r2SCAN meta-GGA predicts that the (100) surface of SnRuTe in P21/c (ending in Sn over Ru) has a displacement of surface tin atoms away from the middle of the slab of -0.15 Å.